optB88-vdW//rev-vdW-DF2 gives breakdown of Ir(PF3)2 already adsorbed on iridium (111) into Ir(PF3)* and PF3* (remark: this method puts whole depositions too far uphill) a ΔE_rxn (species adsorbed separately) of 0.06 eV.